Calculated properties

With SevenNet-0+D3(BJ) (machine-learned potential), we obtain for PtSiS [Pca21] a volume of 16 A^3/atom.
With PET-MAD-S 1.6 (machine-learned potential), we obtain for TaVPd2 [P4mm] a volume of 15 A^3/atom.
With DFT (PBEsol), we obtain for orthorhombic SnWO5 [Amm2] (remark: doubtful: the gap is so narrow that the bands may be crossed or inverted) a computed band gap E_g of 0.0 eV.
With optB88-vdW, we obtain for CdGePBi [I212121] a computed band gap E_g of 0.0 eV.